According to ωB97X-D3(BJ), gaseous Ru(CO)3(py)⁻ (doublet, anion of: tricarbonyl(pyridine)ruthenium) has a Hirshfeld spin population on the pyridine ligand of 0.85.